Simulation summary

## EtSH adsorbed on bare 4H-SiC(11-20), not dissociated, surface concentration 0.93E14 cm-2
r2SCAN+rVV10 results
remark: this method missed its lab check; at best metastable, as a reacted form is lower in r2SCAN+rVV10
adsorption energy (negative if bound): -1.55 eV

## reaction 3/4 ZrSi2(s) + SiHCl3(g) → 5/2 Si(s) + 3/4 ZrCl4(g) + 1/2 H2(g)
RPBE//rev-vdW-DF2 results
remark: this method missed its lab check, putting depositions too far uphill
electronic energy of reaction: -0.57 eV
reaction Gibbs energy at 200 °C with all gaseous species at partial pressures of 1 bar: -0.73 eV
reaction Gibbs energy at 300 °C with all gaseous species at partial pressures of 1 bar: -0.76 eV
reaction Gibbs energy at 400 °C with all gaseous species at partial pressures of 1 bar: -0.80 eV

## threefold-coordinated Si atom with one dangling bond and three C neighbours, near the interface between Al$_2$O$_3$ and 4H-SiC(0001), 0.8 Å into the 4H-SiC from interface 1, the Si face, (0001), of 4H-SiC against Al2O3, total charge 0, reaction: Si• + NH3 → Si-NH2 + H
LC-ωPBE results
remark: one path at one site in one model; an end point may not be fully relaxed; more than one step, with one saddle converged; the path dips below its start; not checked against measurements
E$_{TS}$ − E$_{IS}$: 0.87 eV

## SiO$_2$ (nitrided) on SiC (4H polytype, (11$\bar{2}$0) plane), O atom (bonded to 2 Si at 1.64 Å with an angle of 123°; 5.8 Å from the defect's centre; 3.8 Å into the amorphous SiO2 from the other interface) at interstitial H (charge +1; 3.1 Å into the amorphous SiO2 from the interface) in a stack
PBEsol ΔSCF on HSE06 geometries results
remark: atoms' shifts narrowly missed their lab check; one small model of the interface
O 1s core-level shift (CLS) referenced to the same atom in the defect-free cell: 0.43 eV
O 1s chemical shift due to initial-state effects, relative to the same atom in the defect-free system: 0.43 eV
screening part of the defect-induced O 1s core-level shift (same atom, with vs. without the defect): 0.00 eV

## alpha-quartz germanium oxide (space group P3$_1$21), H$_{i}$–H$_{i}$, charge +1, spin 1/2, about C1 symmetry, nucleus: Ge with 4 O at 1.74 to 2.19 Å, with the most spin
PBEsol on HSE06 geometries results
remark: this charge is never the stable one; the isotropic part lacks core polarization
a$_{iso}$(⁷³Ge): -800 MHz
uniaxial part (A∥ − A$_{iso}$)/2 of the Ge-73 hyperfine tensor: -11.3 MHz

## molybdenum phosphide (space group P$\bar{6}$m2), freestanding 1.13-nm-thick (11$\bar{2}$0)-oriented thin film, 7 layers of atoms, upper face decorated with ordered hydrogen adatoms at an areal density of 5.6 nm⁻²
r2SCAN meta-GGA results
remark: magnetic here, unlike the bulk, perhaps spuriously
vertical distance of hydrogen above the slab's uppermost atom: 0.75 angstrom
shortest H–Mo adsorbate–substrate distance: 1.96 angstrom

## otherwise H-covered Ge(001)-2×1, reaction SiH2Cl2(g) → SiH2Cl* + Cl* (dissociative adsorption; SiH2Cl goes to the P atom and Cl to the Ge atom) at the two atoms of one dimer (bare Ge and bare P), 2.56 nm² cell
r2SCAN+rVV10 results
interatomic distance of the newly created Si-P bond in the reaction product: 2.26 angstrom
interatomic distance of the newly created Cl-Ge bond in the reaction product: 2.47 angstrom

## cadmium telluride (space group F$\bar{4}$3m), vacant Cd site at the Cd-core 30° Shockley partial dislocation, Burgers vector 1/6⟨112⟩, line along ⟨110⟩, glide plane (111), core structure: glide set, unreconstructed, one defect per 18.5 Å of line
r2SCAN meta-GGA results
distance from the dislocation core center to the most stable site, q = -2: 0.1 angstrom
excess Voronoi volume of its most stable site in the clean dislocation core, for charge state -2: 15.4 %

## copper (space group Fm$\bar{3}$m), cleavage fracture along a (100) sheet of N_i defects, Γ_N = 3.92 nm⁻² (1 per 4 primitive 2D cells), cell charge q = 0, cleaved between atomic planes spaced by 1.79 Å
RPBE on rescaled r2SCAN geometries results
remark: not checked against measurements
segregation energy per N atom from the bulk to the relaxed fracture surface (negative for an embrittler): -1.43 eV
change in relaxed work of separation ΔW$_{sep}$/W$_{sep}$,0 relative to the pure crystal: -34.1 %
relaxed work of separation W$_{sep}$ (both surfaces combined): 1.639 J/m^2

## aluminum nitride, Zr$_{Al}$–Zr$_{Al}$, most stable configuration of each charge state
r2SCAN meta-GGA results
remark: the spin is unsure; not checked against measurements
minimum principal component of the elastic dipole tensor for q = 0 (positive = expansive): 11.9 eV
middle principal value of the elastic dipole tensor P$_{ij}$ at q = 0 (positive = expands the crystal): 31.2 eV
maximum eigenvalue of the elastic dipole tensor P$_{ij}$ for q = 0 (positive = expansive): 31.6 eV

## aqueous cleavage of the Si-N bond of Si(SiH3)(NH2)2-NHSiH3 (a cluster model of silicon-rich nitride) by HF with H3O⁺, 3 further explicit H2O molecules, [etchant] 1 M, preassociated, second alternative path, associative pathway
ωB97M-V/C-PCM//B3LYP-D4 results
remark: this method missed its lab check; rough, as a constrained structure stands in for a saddle; ωB97M-V's Si-N barriers are far below those from measured etch rates
Δ‡G at 25 °C (greatest increase from the reactants or any preceding local minimum): 51.1 kJ mol⁻¹

## fluorinated bixbyite In$_2$O$_3$(111) with 3.4 F/nm², reaction In(NH2)2* + F* + NH3(g) → In(NH2)3* + HF(g) at a top In atom (originally bonded to 3 O and 3 F), surface area of 1.78 nm² per cell
r2SCAN+rVV10 results
remark: not checked against measurements
reaction energy of the ligand uptake step: 0.92 eV

## a-GeSe, reaction Ge-Ge + CH3OH → Ge-OCH3 + H-Ge of one molecule with one Ge-Ge bond, representative site, bond length 2.72 Å, first shell of attacked Ge: 2 Se + 1 Ge, first shell of leaving Ge: 2 Se + 2 Ge at 114°, 115°, 127° to the bond
rev-vdW-DF2 on r2SCAN+rVV10 geometries results
remark: barely checked against measurements; a learned potential made the glass; probably about 0.2 eV too low, to judge by coupled cluster on molecules
activation energy relative to the molecule's lowest-energy state next to the bond: 1.33 eV

## single layer SnGeS$_2$ of SnS type (upper: Ge and S, lower: Sn and S), geometry optimization started from a polar phase
r2SCAN meta-GGA results
remark: not checked against measurements
calculated bandgap: 1.7 eV

## monoclinic zirconium oxide, Ca$_{Zr}$–Cl$_{O}$, charge -2, spin 1/2, on the O site with 3 Zr at a mean 2.09 Å, about C1 symmetry, nucleus: Zr with 7 O at 2.06 to 2.29 Å, 5.56 Å from the atom with the most spin
DD-PBE0 on HSE06 geometries results
remark: hardly checked against measurements for such a metal; the orbital term is left out, and may be large; the isotropic part lacks core polarization
anisotropic component (A∥ − A$_{iso}$)/2 of the ⁹¹Zr hyperfine tensor: 0.34 MHz

## gaseous N(OH), name: hydroxonitrogen
binary-encounter-Bethe (BEB) theory on G0W0 levels//ωB97X-D3(BJ) results
remark: not checked against measurements
electron collisional ionisation rate coefficient in a Maxwellian plasma with kT_e = 2 eV: 4.6e-17 m³/s
electron collisional ionisation rate coefficient in a Maxwellian plasma with kT_e = 3 eV: 4.3e-16 m³/s
electron collisional ionisation rate coefficient in a Maxwellian plasma with kT_e = 5 eV: 3.3e-15 m³/s
electron collisional ionisation rate coefficient in a Maxwellian plasma with kT_e = 10 eV: 2e-14 m³/s